[r²SCAN+SOC] ScNbMoGa in Cmm2: calculated band gap = 0.00 eV
[PBEsol] SrCa2LaRh in P4/mmm: volume = 35.4 Å³ per atom
[HSE06] CaFeMnGe2 in I-4m2: calculated band gap = 0.00 eV
[r²SCAN0] alpha-Zn2V2O7 in C2/c: calculated smallest direct gap = 5.185 eV
[PET-MAD-S 1.6 (machine-learned potential)] Ga2Al5P4Bi3 in R3m (remark: without LO-TO splitting): highest zone-center phonon = 445 cm⁻¹
[PBEsol] Tl2BaSn2Te4 in C2/m: formation energy = -0.55 eV per atom
[rVV10] SnSTe in C2/m (remark: without LO-TO splitting): highest zone-center phonon = 255 cm⁻¹
[HISS+SOC] tetragonal KN3 in I4/mcm: calculated band gap = 6.07 eV
[r²SCAN] ZrIrGe in P-6m2: formation energy = -0.87 eV per atom
[GW (G0W0 from r²SCAN)] ordered Cs0.5Li0.5I in P4/nmm: calculated smallest direct gap = 6.123 eV
[PBEsol] LaSc3S4 in Pm-3m (remark: without LO-TO splitting): highest zone-center phonon = 386 cm⁻¹
[PBEsol+SOC] Sc2AlN3 in Pmmm: hole mass (harmonic mean over directions) = 0.315 m_e